Computed values

| crystal | symmetry | case | theory | remark | result |
|---|---|---|---|---|---|
| isolated neutral Sc–Ga diatomic system | - | lowest-energy state found, ratio of the interatomic potential to the unscreened nuclear repulsion | scalar-relativistic r2SCAN | not checked against measurements | screening function Φ(R = 1.8 Å) 0.000555; screening function Φ(R = 2 Å) 0.000110; screening function Φ(R = 2.2 Å) -0.000180; screening function Φ(R = 2.4 Å) -0.000342 |
| antipolar o-ZrO2 (Pbca) with 3.12% Ba cation substitution compensated by 1.56% vacancies on the O sublattice | - | in-plane lattice fixed to the polar phase's (001) plane at -2% biaxial strain, most stable orientation of this phase, one Zr31BaO63 special quasirandom structure | r2SCAN meta-GGA | not checked against measurements | shortest lattice parameter of the pseudocubic cell 4.973 angstrom; second-longest pseudocubic lattice parameter 5.202 angstrom; longest pseudocubic lattice parameter 5.303 angstrom |
| bare Mo(110) | - | reaction [C4H9S]* + Mo(cht)(CO)3 → [C4H9S]Mo(cht)(CO)2* + CO (Mo(cht)(CO)3 = tricarbonyl(cycloheptatriene)molybdenum) at a full inhibitor layer of butanethiol (bound by BuSH → C4H9S* + ½ H2; 5.9 per nm²), less one molecule per cell,, 1.54 nm² cell, gas at 10 Pa | transition-state theory on optB88-vdW//r2SCAN+rVV10 | not checked against measurements; a structure isn't fully relaxed; from a constrained structure, not a true saddle; the final products' energy is unknown; with estimated vibrations | log10 of the net rate per site in s⁻¹ at 150 °C, ignoring competing reactions -52.9; log10 of the net rate per site in s⁻¹ at 250 °C, ignoring competing reactions -43.5; log10 of the net rate per site in s⁻¹ at 350 °C, ignoring competing reactions -37.1 |
| cubic diamond (C) | - | interstitial Al atom, lowest-energy structure on the migration pathway | HSE06 hybrid DFT | the same calculation in r2SCAN missed its lab check | lowest of the three principal elastic dipole components, charge +1, Fermi level pinned to the VBM (positive = lattice dilation) 22.5 eV; intermediate principal component of the defect elastic dipole in charge state +1, Fermi energy at the valence-band maximum, positive for a defect that expands the host 27.5 eV; most positive principal value of the elastic dipole tensor for charge state +1, Fermi level pinned at the VBM (positive for an expansive defect) 81.8 eV |
| methylated amorphous SiO2 (a model of SiOCH), with 2.8 Si-CH3 and 1.4 OH per nm², carrying the product of O-H* + Ru(EtCp)2 → O-Ru(EtCp)* + EtCpH | - | reaction Ru(EtCp)* + H2 → RuH(EtCp)* + H* (with that H on an atom that held the fragment), 10 Pa gas pressure, 1.45 nm² cell | transition-state theory on rev-vdW-DF2//r2SCAN+rVV10 | not checked against measurements; one patch of a glass that a learned potential made; the precursor's own reaction is doubtful; the slab may have a lower form | E_a(from adsorbed state, 250 °C) in the Arrhenius rate law 0.92 eV; lg(k/s⁻¹) for the reaction starting from the adsorbed state, 250 °C 4.3; base-10 logarithm of the per-site forward rate in s⁻¹ at 250 °C, assuming no reverse reaction -3.0 |
| zinc-blende GaP | F-43m, No. 216 | P-on-Ga antisite, charge 0, atom: P with 3 Ga at 2.32 Å, 2.2 Å from the defect | HSE06 ΔSCF on r2SCAN geometries | such values missed their lab check, which had only other elements | P 2p binding energy shift with respect to the pristine bulk -0.86 eV |
| the gas-phase reaction InMe2Et → InMeEt + Me | - | - | PBE0-D3(BJ) | not checked against measurements | bond-breaking enthalpy at 298 K 254.5 kJ mol⁻¹; entropy change of the reaction at 298 K and 1 bar 144 J/(mol K) |
| monoclinic HfO2 | P21/c | Te on O's site, on the O site with 3 Hf neighbours at a mean 2.08 Å, net spin 1 μB at charge +3 and 0 μB at charge +2, in a metastable form at charge +3 | r2SCAN meta-GGA | it has rearranged away from the named sites; one charge is never the lowest (negative U) | configuration-coordinate difference ΔQ between the q = +3 and q = +2 equilibrium geometries 2.34 amu^½ Å; largest shift in atomic position between the relaxed +3 and +2 charge states 0.23 angstrom |
| In-Ga-O in the amorphous phase (In:Ga at. ratio 3:1) | - | Ga atom (with a share of the trapped electrons; neighbours O at 1.86, 1.87 and 1.99 Å; nearest metal In at 2.79 Å; 1.6 Å from the defect) at an O vacancy (charge 0; the missing O was bonded to 3 In and 1 Ga; nearest metals Ga at 1.6 Å, In at 1.9 Å, In at 2.4 Å, In at 2.5 Å and In at 3.7 Å) | HSE06 ΔSCF on r2SCAN geometries | not checked against measurements; a learned potential made the glass | Ga 2p BE shift vs. mean Ga BE of the defect-free film -0.15 eV |
| Al3Sc | Pm-3m, No. 221 | substitutional W on the Al site, element-rich limits at μ_i = μ_i(pure element) or where a vacancy formation energy reaches zero, other compounds neglected | PBEsol on r2SCAN geometries | not checked against measurements | dissolution energy of W from bulk W (Al-rich) 1.36 eV; dissolution energy of W from bulk W (Sc-rich) 0.73 eV |
| amorphous InGaZnO_x (In/Ga/Zn molar ratio 4/1/1) | - | O atom (neighbours In at 2.05 Å (which has 5 O), In at 2.07 Å (5 O), In at 2.14 Å (4 O); 2.44 Å from the defect) at an O vacancy (charge 0; the missing O was bonded to 4 In; nearest metals In at 1.6 Å, In at 2.0 Å, In at 2.2 Å, In at 2.6 Å and Ga at 3.7 Å), spectral broadening 1 eV, measured ZnO peak used as the energy calibration standard | LAK with a full core hole on r2SCAN geometries | not checked against measurements; a learned potential made the glass; it may ionize in a larger cell | O K-edge XANES peak height (absolute cross section, peak 1 of 3) 0.99 Mb; X-ray absorption cross-section σ at the 2nd of 3 O K-edge peaks 0.73 Mb; O K-edge absorption cross section at the 3rd of 3 peaks 0.55 Mb |
| NiAl(110)/Pca2_1-ZrO2(001)/NiAl(110) heterostructure under short-circuit boundary conditions | - | 8 cation layers thick, CsCl-type NiAl strained to match the film, abrupt interfaces, single domain, polarization referenced to cubic fluorite | RPBE on r2SCAN+rVV10 geometries | the same calculation in HSE06 missed its lab check; the electrode is strained by up to 7.8%; an electrode reconstructed | n-type SBH (polarization away from the interface) 1.27 eV; n-type Schottky barrier with polarisation pointing towards the interface 0.92 eV; hole injection barrier at the electrode from which the polarization points away 2.70 eV; depth of the valence-band maximum below the electrode Fermi level (P toward the interface) 3.05 eV |
| gas-phase reaction TeMe(nPr) → TeMe + nPr | - | - | ωB97M-V//PBE0-D3(BJ) | spin-orbit coupling is treated only roughly | bond-breaking enthalpy at 298 K 209.3 kJ mol⁻¹; reaction Gibbs free energy at 298 K and 1 bar 158 kJ mol⁻¹; reaction Gibbs free energy at 500 K and 1 bar 123 kJ mol⁻¹; reaction Gibbs free energy at 700 K and 1 bar 87 kJ mol⁻¹ |
| amorphous InGaZnO_x (In/Ga/Zn molar ratio 1/1/2) | - | O atom (bonded to 1 In, 1 Ga and 1 Zn; 3.18 Å from the defect) at interstitial H (charge -1; as a hydroxyl; nearest metals Ga at 2.5 Å, Zn at 2.8 Å, In at 2.9 Å, Ga at 3.0 Å and Zn at 3.3 Å) | r2SCAN meta-GGA | not checked against measurements; a learned potential made the glass; metals trap two of the electrons, and in HSE06 such forms are almost never as stable as charge +1; includes a lasting rearrangement of the glass; without the cell's charged background, about 0.2 eV higher per unit of positive charge; with the core hole its sign may differ | ΔE_B(O 1s, initial state) with respect to the pristine-film O average -0.47 eV; initial-state oxygen 1s core-electron binding energy minus that of the same atom without the defect 0.10 eV |
| dissociation of Ta((CH3)3CNH)(NH2)* into Ta(NH2)* and (CH3)3CNH* on N-terminated ε-TaN(10-11) | - | - | optB88-vdW//rev-vdW-DF2 | this method puts whole depositions too far uphill | Δ_rE for separately adsorbed species 0.06 eV |
| CH3C(C)C(CH2)CH3 adsorbed on Ru/Si-terminated CsCl-type RuSi(110) | - | - | rev-vdW-DF2 | this method missed its lab check | energy of formation from CH4(g) and H2(g) 5.39 eV |
| isolated neutral N–P diatomic system | - | lowest-energy state found, with respect to the isolated atoms | scalar-relativistic MP2 | not checked against measurements | interaction energy at a separation of 0.8 Å 67.53 eV; interaction energy at a separation of 0.9 Å 35.99 eV; interaction energy at a separation of 1 Å 16.47 eV; interaction energy at a separation of 1.1 Å 5.027 eV; interaction energy at a separation of 1.2 Å -1.362 eV; interaction energy at a separation of 1.3 Å -4.671 eV |
| elementary step Ti(CH3)* → Ti(CH2)* + H* on the Si-terminated (210) surface of TiSi (cell with b < c < a) | - | - | harmonic transition-state theory on r2SCAN+rVV10//rev-vdW-DF2 | the same calculation in rev-vdW-DF2 missed its lab check on barriers | log₁₀ of the forward rate constant k_f (s⁻¹) at 200 °C 1.7; log₁₀ of the forward rate constant k_f (s⁻¹) at 300 °C 3.7; log₁₀ of the forward rate constant k_f (s⁻¹) at 400 °C 5.1; log10(k_rev/s⁻¹) at 300 °C, per site at unit coverages 6.9 |
| Zn-Ge co-doped wurtzite GaN with 16.7% Zn and 16.7% Ge on the cation sites | - | cell and ions relaxed to zero stress, single Ga32Zn8Ge8N48 SQS cell | r2SCAN meta-GGA | not checked against measurements | open-circuit longitudinal sound velocity along the c axis 7.92 km/s |
| 4H-SiC | - | substitutional Cr on the Si site, 4H polytype, charge +1, spin 1/2, on the hexagonal site of Si, about C1 symmetry, nucleus: Si with 4 C at 1.87 to 1.91 Å, 3.11 Å from the atom with the most spin | PBEsol on HSE06 geometries | the isotropic part lacks core polarization | isotropic ²⁹Si hyperfine parameter A_iso -33.0 MHz; anisotropic HF interaction constant b for ²⁹Si (defined by A∥ = a + 2b) -2.67 MHz |
| bare W(110) surface | - | reaction [CHO2]* + HfCp(NMe2)3 → NMe2* + [CHO2]Hf(C5H5)(NMe2)2* (HfCp(NMe2)3 = (cyclopentadienyl)tris(dimethylamido)hafnium) at a full inhibitor layer of HCOOH (bound by HCOOH → CHO2* + ½ H2; 7.4 per nm²), cell footprint 1.48 nm² | r2SCAN+rVV10 | not checked against measurements; from a constrained structure, not a true saddle | E_TS relative to the separated reactants 4.40 eV; E_a from the adsorbed state 5.33 eV |
| N dangling bond (backed by three Ga) with O in place of the N near the interface of Si3N4 on the polar faces of GaN | - | interface 2 (Si3N4 on N-polar GaN(000-1)), 1.0 Å into the GaN | HSE06 hybrid DFT | one site in one model; not checked against measurements | passivation reaction energy (negative if exothermic) exchanging atoms with O2 molecules and N2 molecules (Fermi level at mid-gap of GaN) -4.07 eV |
| gas-phase reaction GeCl2(thf) → GeCl2 + THF | - | thf: tetrahydrofuran | ωB97M-V//PBE0-D3(BJ) | not checked against measurements | bond-breaking enthalpy at 298 K 78.1 kJ mol⁻¹; reaction Gibbs free energy at 298 K and 1 bar 29 kJ mol⁻¹; reaction Gibbs free energy at 500 K and 1 bar -6 kJ mol⁻¹; reaction Gibbs free energy at 700 K and 1 bar -39 kJ mol⁻¹ |
| otherwise H-covered Si(111) | - | band of the wag of PH2 bonded to Si (one mode per cell) at the reacting site after the step PH3(g) → PH2* + H* (at two neighbouring top atoms (bare Si and bare Si)), 1.2 nm² cell | rev-vdW-DF2 | not checked against measurements; the product may have lower forms | out-of-plane IR intensity per cell 0.4 km/mol |